Simulation summary

## monoclinic HfO2 (space group P21/c), interstitial Mo, net spin 1 μB at charge +3 and 2 μB at charge +2, in a metastable form at charge +3
HSE06 results
remark: the host also self-traps holes; such barriers missed their lab check, and real ones can be far lower
classical hole trapping barrier from configuration-coordinate potential energy curves, defect charge +2 before capture: 0.74 eV
hole capture barrier from Marcus theory (initial charge state +2): 0.70 eV

## beta-trisilicon tetranitride, S_{N}, nitrogen site having 3 silicon neighbours, mean distance 1.73 Å, excess of spin-up over spin-down worth 1 μB at charge 0 and 0 μB at charge -1
HSE06 results
remark: one charge is never the lowest (negative U); from an extrapolated curve; such barriers missed their lab check, and real ones can be far lower
classical hole trapping barrier from configuration-coordinate potential energy curves, defect charge -1 before capture: 1.63 eV